harmonic transition-state theory on optB88-vdW//rev-vdW-DF2 gives the reaction C$_2$H$_5$* → C$_2$H$_4$* + H* on Ru/Si-terminated CsCl-type RuSi(110) (remark: the same calculation in rev-vdW-DF2 missed its lab check on barriers) a log10 k$_f$(200 °C) in s⁻¹ of 3.2, a log10 k$_f$(300 °C) in s⁻¹ of 4.8, a log10 k$_f$(400 °C) in s⁻¹ of 6.0 and a common logarithm of the rate constant of the back reaction in s⁻¹ per site, at 300 °C and unit coverages of 5.0.

scalar-relativistic LDA predicts that the S + Ge system (two neutral atoms in free space) (CM-frame energies, classical scattering off the repulsive wall of the lowest electronic state found) (remark: not checked against measurements) has a transport cross section at 100 eV of 3.31 Å², a transport cross section at 300 eV of 1.94 Å², a transport cross section at 1000 eV of 1.00 Å² and a transport cross section at 3000 eV of 0.474 Å².

LDA gives a periodic stack of TiO$_2$ and SnO$_2$ (100) layers sharing one rutile lattice (cation planes per layer: 3/3, stress: 0, space group: P2, axes: ideal rutile) (remark: not checked against measurements; the cell is polar, so this may be a frozen ferroelectric's response; undoped rutile TiO2 comes out much too soft) a P$_{ionic}$ from formal oxidation states of 14.2 μC cm⁻².

optB88-vdW on rev-vdW-DF2 geometries gives an ordered monolayer of the thiol C6HF5S (R-SH → RS* + ½ H2, R = pentafluorophenyl) on bare Au(111) (2.75 molecules per nm², 1 per cell) (remark: not checked against measurements; without the metal adatoms that real thiolates bind; without the herringbone reconstruction) a reaction energy per molecule relative to the uncoated surface and gas-phase molecules (negative = favorable) of -0.89 eV.

PBEsol on r²SCAN+rVV10 geometries predicts that a freestanding HfO$_2$ membrane with (110) faces and 8 cation layers, derived from the monoclinic P21/c polymorph (HF uptake: 3 per 38 Å² per face) (remark: not checked against measurements; sensitive to the arrangement of H) has a size of the vacuum-level shift from one face to the other of 0.00 eV.

HSE06 on r²SCAN geometries predicts that a Zn atom (bonded to 5 O; 2.63 Å from the defect) at interstitial H (charge +1; as a hydroxyl; nearest metals Zn at 2.6 Å, Zn at 2.6 Å, In at 2.6 Å, Zn at 2.8 Å and Zn at 2.8 Å) in amorphous indium gallium zinc oxide with an atomic ratio of In:Ga:Zn = 5:1:6 (remark: such values missed their lab check; a learned potential made the glass; includes a lasting rearrangement of the glass) has a ⁶⁷Zn quadrupolar coupling constant C_Q of 19.7 MHz.

RPBE on r²SCAN geometries predicts that Ge solute atom at an Ti lattice site near the I2 SF on (0001) of Ti in P6$_3$/mmc (remark: not checked against measurements) has a ΔE$_{seg}$ (site adjacent to the fault plane, nearest position, negative = segregation favored) of -0.291 eV.

PBEsol predicts that the band of the torsion of CH3 bonded to N (mixed with the torsion of CH3 bonded to C; Hf-N stretch of N bonded to two C and Hf; one mode per cell) at the reacting site after the step Si-H* + Hf(NEtMe)4 → Si-Hf(NEtMe)3* + HNEtMe on Si(111) with 100% of its topmost atoms present as Si–H (one H each) (cell covering 1.2 square nanometres) (remark: not checked against measurements; the product may have lower forms; rough, from few k-points) has an in-plane IR intensity per cell (x + y) of 6.5 km/mol.

transition-state theory on rev-vdW-DF2//r²SCAN+rVV10 gives the reaction HfCp(NMe2)3 → C11H22HfN3* + H* (by C-H scission; HfCp(NMe2)3 = (cyclopentadienyl)tris(dimethylamido)hafnium) at a full inhibitor layer of 1,3-dimethylimidazol-2-ylidene (bound by IMe → C5H7N2* + ½ H2; 3.4 per nm²) on bare (110) face of tungsten (supercell area 1.48 nm², p$_{gas}$ = 10 Pa) (remark: not checked against measurements; a product has no bond to the surface, and might desorb; an unconfirmed saddle; assumes that the H is carried off; with estimated vibrations) a lg(r$_{net}$ / s⁻¹) per site, competing pathways excluded, T = 150 °C of -21.1, a lg(r$_{net}$ / s⁻¹) per site, competing pathways excluded, T = 250 °C of -18.4 and a lg(r$_{net}$ / s⁻¹) per site, competing pathways excluded, T = 350 °C of -16.6.

r²SCAN+rVV10 predicts that SiH$_4$ on AlN(0001) with 75% of top Al sites capped by NH$_2$ and 25% by NH$_3$ (coverage 1.00 × 10¹⁴ cm⁻², molecular state) (remark: the slab has an unscreened polarization field) has a closest nonbonded contact between adsorbate Si and surface N of 3.29 Å and a largest Δd(Si-H) on adsorption of 0.004 Å.

ωB97M-V/SMD//B3LYP-D4 gives the third intermediate in the aqueous cleavage of the Ge-O bond of GeCl3-OGeH3 (a cluster model of GeO2) by acid hydrolysis with H3O⁺ (3 further explicit waters, etchant at 1 mol/L, associative path; at this point: adduct) a Ge(central)–O(leaving) Wiberg index of 0.42, a partial charge on the central Ge from IAO population analysis of 1.27 e and an IAO charge on the leaving O of -0.77 e.

RPBE gives N at the Ru/Ti coincidence interface (Ru(0001) ∥ Ti(0001)) (areal solute density 1/1.01 nm⁻², commensurate 16:13 surface cells, θ = 13.9°, ε(Ti) = 2.2%, 2.2%) (remark: the same calculation in r2SCAN missed its lab check; an idealized interface, with no sites tried inside the Ti; the conductor would break within itself first) a Rice-Wang embrittlement energy per solute atom, signed negative for embrittlers and positive for cohesion enhancers, solute ending up on the Ru fracture surface of 0.52 eV.

rev-vdW-DF2 gives loss of one H atom from adsorbed AlH(CH$_3$)Br to the surface, forming Al(CH$_3$)Br* and H*, on Al-terminated Al$_3$Ti(110) an Al-H separation at the saddle point for the dissociating bond of 1.93 Å, an absolute value of the transition-state imaginary frequency, frozen slab of 21 cm^-1, a transition-state net Bader charge of the adsorbate of -0.95 e and a change in forward activation energy on including zero-point energy of -0.05 eV.

r2SCAN predicts that a Σ33 (225) symmetric [1$\bar{1}$0] tilt grain boundary in fcc copper (remark: this method missed its lab check; may depend on the cell's size) has a grain boundary formation energy of 0.593 J m⁻² and an excess volume normalized by grain boundary area of 0.10 Å.

LAK + defect scattering theory gives a substitutional Mo impurity at the Ru site (MoRu) in RuAl in Pm$\bar{3}$m (remark: not checked against measurements) a specific residual resistivity (dilute limit) of 5.62 μΩ cm per at.%.

HISS predicts that one F atom replacing one O atom in amorphous In-Ga-Zn oxide (In:Ga:Zn atomic ratio 3:1:1) (n-type limit (E$_F$ at the CBM), chemical potentials set by ½F$_2$ and ½O$_2$, original first shell of the O site: Zn at 1.92 Å, In at 2.06 and 2.08 Å) (remark: a learned potential made the glass; not checked against measurements; one site in one model) has a ΔE$_f$ (charge +1) of -0.95 eV.

r²SCAN+rVV10 gives the reaction O-H* + Hf(OEt)4 → O-Hf(OEt)3* + EtOH (first ligand exchange) on silanol-terminated SiO$_2$(101) in the α-cristobalite structure, α$_{OH}$ = 4.9 OH/nm² (single silanols only) (cell cross-section 1.63 nm² parallel to the surface) (remark: this method missed its lab check on barriers; no saddle was found; the barrier from the intact adsorbed state is unknown) a ΔE‡ (from the start of the path) of 0.00 eV and an overall reaction barrier, maximum energy rise from any state to a subsequent state, including product desorption of 1.00 eV.

harmonic transition-state theory on rev-vdW-DF2 predicts that HCN* → CN* + H* on Hf/N-terminated HfN(100) (remark: this method missed its lab check on barriers) has a log10 γ at 300 °C, γ = reaction probability per gas-surface collision of 0.0.

r²SCAN+rVV10 predicts that an inhibitor layer of CF3C2H4SH (bound by CF3C2H4SH → C3H4SF3* + ½ H2) on bare (0001) face of ruthenium (cell footprint 1.57 nm²) (remark: this method missed its lab check on layers' densities and losses) has a θ$_{sat}$, until sites run out or further molecules gain over 2.0 eV less than the first of 5.7 molecules per nm².

optB88-vdW//rev-vdW-DF2 predicts that CH3N adsorbed on Si-terminated NbSi2(10-12) (remark: the same calculation in rev-vdW-DF2 missed its lab check) has a ΔE$_f$ (vs. CH$_4$(g), NH$_3$(g), H$_2$(g)) of -0.24 eV.

r²SCAN with semicore states gives a Ga atom (bonded to 4 O at 1.82 to 1.87 Å) (the higher in coupling of 2 such) in reduced-density amorphous InGaZnO$_4$ (ρ = 5.24 g cm⁻³) (non-defective cell, melt-quench realization 8) (remark: such values missed their lab check; a learned potential made the glass) a C_Q (e²qQ/h) of ⁷¹Ga of 7.9 MHz.

ωB97M-V//ωB97X-D3(BJ) predicts that the gas-phase dissociation Si(NMe2)(OMe) → Si(NMe2) + OCH3 (remark: not checked against measurements) has a BDE at 0 K of 4.60 eV.

r²SCAN+rVV10//rev-vdW-DF2 predicts that the reaction [AlH(CH3)2]2(g) + 1/2 [NiCl2]2(g) → Ni(s) + Al(CH3)3(g) + Al(CH3)Cl2(g) + H2(g) (remark: this method missed its lab check, putting depositions too far uphill) has a reaction energy (electronic) of -2.06 eV, a ΔG$_{rxn}$ (200 °C, each gas at 1 bar) of -3.02 eV, a ΔG$_{rxn}$ (300 °C, each gas at 1 bar) of -3.20 eV and a ΔG$_{rxn}$ (400 °C, each gas at 1 bar) of -3.39 eV.

rev-vdW-DF2 gives the step in which adsorbed CH$_2$C(O)CC(CH)O and adsorbed O react to give adsorbed CH$_2$C(O)CC(C)O and adsorbed OH on Mo(110) (remark: this method missed its lab check) an activation barrier from reactants adsorbed at infinite separation of 1.33 eV.